With r2SCAN on HSE06 geometries, we obtain for manganese substituting for gallium adjacent to interstitial nitrogen (Mn_Ga–N_i) in alpha-gallium nitride (charge 0, spin 5/2, about C1 symmetry, nucleus: N with 1 N at 1.30 Å, 2 Ga at 1.96 to 1.98 Å and 1 Mn at 2.01 Å, part of the defect, 2.01 Å from the atom with the most spin) (remark: a state with opposed spins is lower; not HSE06's ground state; in a test radical the isotropic part was over 25% off the all-electron value) an a_iso(¹⁴N) of 2.25 MHz and a dipolar hyperfine coupling T of ¹⁴N (A∥ = A_iso + 2T) of 2.74 MHz.

With DD-PBE0 on HSE06 geometries, we obtain for aluminum substituting for boron adjacent to oxygen substituting for nitrogen (Al_B–O_N) in h-boron nitride (at the measured lattice, charge 0, spin 1/2, about Cs symmetry, nucleus: N with 3 B at 1.44 to 1.47 Å, 1.47 Å from the atom with the most spin, mean of 2 alike) an a_iso(¹⁴N) of 10.8 MHz, a dipolar hyperfine coupling T of ¹⁴N (A∥ = A_iso + 2T) of 2.76 MHz, a quadrupolar coupling constant CQ for nitrogen-14 of -0.55 MHz and a local spin population from Voronoi analysis of 0.055 electrons.

With r2SCAN on HSE06 geometries, we obtain for antimony substituting for nitrogen (Sb_N) in wurtzite aluminum nitride (charge -1, spin 1/2, about Cs symmetry, nucleus: N with 4 Al at 1.86 to 1.92 Å, 1.92 Å from the atom with the most spin, mean of 2 alike) (remark: in a test radical the isotropic part was over 25% off the all-electron value) an a_iso(¹⁴N) of 38.1 MHz and a dipolar hyperfine coupling T of ¹⁴N (A∥ = A_iso + 2T) of 2.20 MHz.